Computed values

We ran harmonic transition-state theory on RPBE//rev-vdW-DF2 on the reaction IrH(PF3)4* → IrH(PF3)3* + PF3* on Ir(111) precovered with 5.6 CO per nm² (1.61 nm² cell) (remark: no saddle was found on the path) and found that its log10 of the backward rate constant in site⁻¹ s⁻¹ at 300 °C and unit coverages is -15.8 and its log10 of the reactive sticking probability at 300 °C, assuming no blocking by the layer is -35.4.
We ran harmonic transition-state theory on RPBE//rev-vdW-DF2 on the SiH₄* → SiH₃* + H* step on CsCl-type RuSi(110) with Ru/Si termination and a CO precoverage of 6.2 nm⁻² (0.97 nm² cell) and found that its log10 of the backward rate constant in site⁻¹ s⁻¹ at 300 °C and unit coverages is 4.9 and its log10 of the reactive sticking probability at 300 °C, assuming no blocking by the layer is -8.8.
When the reaction Al(acac)Cl2* → Al(acac)Cl* + Cl* on Al-terminated NiAl(100) (acac: acetylacetonate) is calculated with harmonic transition-state theory on r²SCAN+rVV10//rev-vdW-DF2 (remark: the same calculation in rev-vdW-DF2 missed its lab check on barriers), the log10 of the backward rate constant in site⁻¹ s⁻¹ at 300 °C and unit coverages is 9.5 and the log10 of the reaction probability per gas-surface collision at 300 °C is 0.0.
We ran harmonic transition-state theory on RPBE//rev-vdW-DF2 on CoCl₂(ads) → CoCl(ads) + Cl(ads) on CoSi₂(111) (Si termination, I precoverage 6.3 nm⁻²) (1.12 nm² cell) (remark: the layer has a lower arrangement that the search missed; the saddle has no imaginary mode on a rigid slab; counts from the reactant's rearranged layer; the top may be too high, as its layer is in a higher form than the reactant's) and found that its log10 of the backward rate constant in site⁻¹ s⁻¹ at 300 °C and unit coverages is 0.6 and its log10 of the reactive sticking probability at 300 °C, assuming no blocking by the layer is -6.2.